Compound & Symmetry & Case & Theory & Remark & Result \\
\hline
alpha-Al$_{2}$O$_{3}$ (0001) after chlorination, with 5.1 singly coordinated Cl and 5.1 bridging OH per nm² & - & etch step *AlCl + *OH + HF(g) + HF(g) → *AlCl-F + HF(g) + H2O(g) (HF turning OH into H2O, with a second HF as the proton's relay), 1.37 nm² surface cell & r²SCAN+rVV10 & - & vacuum-referenced highest occupied eigenvalue of the slab prior to the step -8.77 eV; lowest unoccupied level of the slab relative to the vacuum level before reaction -2.81 eV; change Δp in the outward component of the cell's electric dipole moment from the starting surface to the activated complex -0.07 e Å \\
gaseous C7F8⁻ & - & doublet, anion of: octafluorotoluene & ωB97X-D3(BJ) & - & vibrational zero-point energy 1.676 eV \\
HfO2/SiO2 on Si0.75Ge0.25(001) strained to Si & - & O atom (bonded to 2 Si at 1.65 to 1.66 Å with an angle of 139°; 2.6 Å from the defect's centre; 2.9 Å into the amorphous SiO2 from the Si0.75Ge0.25/SiO2 interface at the channel's upper face) at an O vacancy (charge 0; 2.2 Å into the amorphous SiO2 from the Si0.75Ge0.25/SiO2 interface at the channel's upper face) in a stack & HSE06 ΔSCF & atoms' shifts narrowly missed their lab check; one small model of the interface; the alloy is an ordered stand-in & shift in the oxygen 1s binding energy from its average in the interior of the amorphous SiO$_{2}$ on the channel's upper face in the structure without the defect -0.37 eV \\
Al-terminated D022 Al3Ti(001) with a flat, clean surface & - & p(1×1) cell & r²SCAN + Boltzmann transport & this method missed its lab check on pure metals & degree of diffuse electron scattering, 1 - p (0 when purely specular) 0.232; one surface's contribution to (ρ − ρ$_{0}$)d in a thick film 5.57 μΩ cm nm; pre-relaxation diffuseness 1 - p of electron scattering (0 if perfectly specular) 0.235; (ρ − ρ$_{bulk}$)·d per surface of a thick film in the fully diffuse limit 24.00 μΩ cm nm \\
alpha-quartz SiO2 & P3221 & N on O's site next to N on O's site, charge -1, spin 1/2, about C1 symmetry, nucleus: Si with 2 N at 1.64 to 1.67 Å and 2 O at 1.65 Å, 1.67 Å from the atom with the most spin & r²SCAN on HSE06 geometries & HSE06, which gave the structure, may spread the hole too far & net unpaired spin inside the atomic Voronoi polyhedron -0.018 electrons \\
an adlayer of atomic Cl on Co/Si-terminated CoSi(100) & - & 1.17 nm² cell & r²SCAN+rVV10//rev-vdW-DF2 & not checked against measurements; the surface itself rearranges; at best metastable in rev-vdW-DF2; lies above a mixture of thinner and denser layers in rev-vdW-DF2; the energy of spin polarization is rev-vdW-DF2's; may be far too high, as forms that rebuild the surface were set aside; the slab's lower magnetic state isn't used & adsorbate formation energy averaged over the layer, 11.9 nm⁻², with the chemical potential set by Cl$_{2}$(g) -1.36 eV \\
gas-phase electron-impact dissociative ionization e + FeCl(CO)$_{3}$ → FeCl(CO)$_{2}$⁺ + CO + 2e & - & - & PBE0-D3(BJ)//ωB97X-D3(BJ) & not checked against measurements; a ground state's spin is unsure & thermochemical threshold at 0 K 8.61 eV \\
amorphous In-Ga-O with In:Ga = 1:2 & - & O atom (bonded to 3 In and 1 Ga; 3.87 Å from the defect) at an O vacancy holding one H (charge +1; as H on metal; the missing O was bonded to 1 In and 3 Ga; nearest metals Ga at 2.1 Å, Ga at 2.1 Å, In at 2.2 Å, Ga at 2.4 Å and Ga at 3.2 Å) & LAK on r²SCAN geometries & such values missed their lab check; a learned potential made the glass & ¹⁷O quadrupolar coupling constant C_Q 1.77 MHz \\
amorphous Ga-Zn oxide (Ga:Zn = 2:1) & - & Ga atom (neighbours O at 1.87, 1.91 and 1.95 Å; nearest metal Ga at 3.17 Å; 1.51 Å from the defect) with the most spin in its sphere at an O vacancy (charge +1; the missing O was bonded to 2 Ga and 1 Zn; nearest metals Ga at 1.5 Å, Zn at 2.3 Å, Ga at 2.4 Å, Ga at 3.0 Å and Ga at 3.1 Å) & LAK on r²SCAN geometries & a learned potential made the glass; this form is never the stable one in HSE06 & s-like net spin within the atom's PAW radius 0.163 electrons; p-electron spin moment of the atom within its PAW sphere 0.110 electrons; d-projected spin population within the atomic PAW sphere 0.003 electrons \\
rhombohedral YOF & R-3m & interstitial Ta & r²SCAN with HSE06 band edges & a lower state may be missing; spin-orbit coupling matters here, and is left out; less sure for a partly filled d or f shell; the host's gap may be too narrow & (2+/1+) charge transition level above the VBM 3.90 eV; (2+/1+) charge transition level below the CBM 2.74 eV \\
amorphous In-Ga-Zn oxide (In:Ga:Zn = 4:2:3) & - & Zn atom (bonded to 4 O at 1.89 to 2.11 Å), defect-free, quenched sample 3 & LAK on r²SCAN geometries & such values missed their lab check; a learned potential made the glass; the sign means little, as η is near 1 & ⁶⁷Zn quadrupolar coupling constant C_Q -25.3 MHz \\
H-atom loss on electron ionization of gaseous GaH$_{2}$Br (products: GaHBr⁺ + H + 2 e⁻) & - & - & ωB97M-V//ωB97X-D3(BJ) & not checked against measurements & thermochemical threshold at 0 K 10.65 eV \\
wurtzite AlN with Ti replacing Al at the 180° domain wall on (11-20) & - & armchair IDB, q = +1, 107 Å² of boundary per defect & r²SCAN+rVV10 & - & shortest titanium bond at the most stable domain-wall position 1.89 Å; Bader atomic charge of Ti in the minimum-energy configuration at the domain wall 2.05 e; shortest titanium bond in the energetically preferred domain 1.91 Å; Bader charge on Ti in the energetically favoured domain 2.05 e \\
gas-phase dissociative ionization e⁻ + SnMe3(dmp) → SnMe3 + dmp⁺ (rearranged) + 2 e⁻ & - & dmp: 3-dimethylaminopropyl & B2GP-PLYP-D3(BJ)//ωB97X-D3(BJ) & not checked against measurements & thermochemical threshold at 0 K 7.83 eV \\
interstitial H near the interface of amorphous HfO2 on amorphous SiO2 & - & 2.5 Å into the amorphous SiO2 from interface 2, bonded to 1 O at charge +1, bonded to 1 Si at charge -1 & TASK & one site in one model; a metastable level in HSE06; includes a wider rearrangement of the stack; the H stays a proton, with its electrons on the stack's own atoms; not converged with the cell's size; the same calculation in HSE06 missed its lab check & (0/-1) charge transition level above the VBM of amorphous HfO$_{2}$ 1.36 eV \\
vapor-phase La(OH)$_{2}$ splitting into neutral La(OH) and OH fragments & - & - & PBE0-D3(BJ)//ωB97X-D3(BJ) & not checked against measurements & energy required to break the bond at T = 0 K 5.12 eV \\
gaseous AlCl(NCO)⁺ & - & singlet, cation of: chloro(isocyanato)aluminium & ωB97X-D3(BJ) & - & Hirshfeld charge on Al 1.05 e; Hirshfeld charge on Cl 0.01 e; Hirshfeld charge on the isocyanato ligand -0.06 e \\
amorphous In-Zn-O with In:Zn = 1:3 & - & Zn atom (bonded to 3 O; 3.08 Å from the defect) at interstitial H (charge -1; as a hydroxyl; nearest metals Zn at 2.3 Å, Zn at 2.4 Å, Zn at 2.5 Å, Zn at 2.7 Å and Zn at 2.9 Å) & r2SCAN meta-GGA & not checked against measurements; a learned potential made the glass; it may ionize in a larger cell; metals trap two of the electrons, and in HSE06 such forms are almost never as stable as charge +1; includes a lasting rearrangement of the glass; without the cell's charged background, about 0.2 eV higher per unit of positive charge; with the core hole its sign may differ & Zn 1s binding energy shift without final-state effects, relative to the Zn average in the defect-free film 1.20 eV; defect-induced initial-state shift in the Zn 1s binding energy of the same atom -0.01 eV \\
clean (100) surface of silicon with p(2×2) ordering of buckled dimers & - & surface Si atom (bonded to 3 Si, and to Cl of the adsorbate; 0.3 Å below the adsorbate-free surface's top heavy atom; one of 2 alike) beside reacted WOCl4 (split into Cl2OW (on Si) and 2 × Cl (on Si)), areal coverage of 0.85 per square nanometer & r²SCAN+rVV10 & other products may be lower & smallest bond length d(Si–Si) 2.35 Å; maximum Si–Si bond length 2.42 Å; substrate–adsorbate bond distance d(Si–Cl) 2.07 Å \\
amorphous Ga2O3 & - & Ga atom (bonded to 5 O; to 4 O without the defect; 3.83 Å from the defect) at an O vacancy holding one H (charge -1; as H on metal; the missing O was bonded to 4 Ga; nearest metals Ga at 1.9 Å, Ga at 2.1 Å, Ga at 2.2 Å, Ga at 2.3 Å and Ga at 3.2 Å) & r2SCAN meta-GGA & such values missed their lab check; a learned potential made the glass; metals trap two of the electrons, and in HSE06 such forms are almost never as stable as charge +1 & ⁷¹Ga quadrupole coupling constant (C_Q) -10.2 MHz; EFG asymmetry parameter η 0.32 \\
dissociative electron attachment to gas-phase SiF$_{2}$BrI yielding SiF$_{2}$Br⁻ + I & - & - & B2GP-PLYP-D3(BJ)//ωB97X-D3(BJ) & not checked against measurements & thermochemical threshold at 0 K 0.53 eV \\
non-crystalline InGaZnO$_{4}$ formed by cooling at 270 kelvin per picosecond & - & In atom (neighbours O at 2.02, 2.03, 2.08, 2.29 and 2.44 Å; nearest metal In at 3.17 Å; 4.91 Å from the defect) at an O vacancy (charge +1; the missing O was bonded to 2 In, 1 Ga and 1 Zn; nearest metals In at 1.9 Å, Zn at 2.3 Å, In at 2.8 Å, Ga at 3.3 Å and Ga at 3.4 Å) & HSE06 on r²SCAN geometries & a learned potential made the glass; it may ionize in a larger cell; this form is never the stable one in HSE06 & s-like net spin within the atom's PAW radius 0.005 electrons; p-electron spin moment of the atom within its PAW sphere 0.002 electrons; d-projected spin population within the atomic PAW sphere 0.000 electrons \\
amorphous Ga-Zn oxide (Ga:Zn = 1:1) & - & Zn atom (neighbours O at 1.93, 2.00 and 2.02 Å; H at 1.96 Å; nearest metal Ga at 2.92 Å; 1.96 Å from the defect) at an O vacancy holding one H (charge 0; as H on metal; the missing O was bonded to 2 Ga and 1 Zn; nearest metals Ga at 1.8 Å, Zn at 2.0 Å, Ga at 2.9 Å, Zn at 3.0 Å and Zn at 3.1 Å) & LAK on r²SCAN geometries & a learned potential made the glass; this form is never the stable one in HSE06 & s-like net spin within the atom's PAW radius 0.018 electrons; p-electron spin moment of the atom within its PAW sphere 0.016 electrons; d-projected spin population within the atomic PAW sphere 0.021 electrons \\
gas-phase negative ion formation via e⁻ + CCl$_{2}$BrI → CCl$_{2}$Br + I⁻ & - & - & CCSD(T)//ωB97X-D3(BJ) & not checked against measurements & thermochemical threshold at 0 K -1.30 eV \\